First-principles data

formula	space group	theory	result
TmPdAl	Pnma	r2SCAN	calculated density 8.78 g/cm³; energy relative to competing phases -50 meV/atom; density of states at the Fermi level 0.39 per eV per atom
LiPbBr<sub>3</sub>	Cmcm	r2SCAN	calculated density 5.65 g/cm³; energy relative to competing phases 1 meV/atom; crystal binding energy relative to isolated atoms 3.01 eV/atom
LiCuO<sub>2</sub>	Cmme	r²SCAN+rVV10	calculated density 4.47 g/cm³; energy relative to competing phases 54 meV/atom; crystal binding energy relative to isolated atoms 4.13 eV/atom
PbHfSe<sub>3</sub>	Pnma	r²SCAN+rVV10	calculated density 7.74 g/cm³; energy relative to competing phases 12 meV/atom; crystal binding energy relative to isolated atoms 4.76 eV/atom